DFT results

Calculations on AlNiHf4 (No. 124) with r²SCAN yield an enthalpy of formation of -0.30 eV per atom.
Calculations on Al2InN3 (No. 31) with PET-MAD-S 1.6+D3(BJ) (machine-learned potential) yield an enthalpy of formation of -1.11 eV per atom.
With PBEsol, we obtain for Hf3V3Ag4 (Amm2) an enthalpy of formation of 0.03 eV per atom.
With SCAN, we obtain for PbAt2 (No. 186) (remark: doubtful: it includes the strain energy of another functional's geometry) an enthalpy of formation of -0.78 eV per atom.